Simulation summary

Task: estimate the HSE06 result for Ru on Sb's site in rhombohedral Sb2Te3 (space group R-3m).
Answer: shortest Ru–Te bond length, q = -1 2.67 Å and Ru off-site displacement, q = -1 0.30 Å